When Na<sub>4</sub>Au<sub>2</sub>PBi [Amm2] is calculated with HSE06, the lowest optical-branch frequency at the BZ center (negative for an imaginary mode) is 39.91 cm^-1.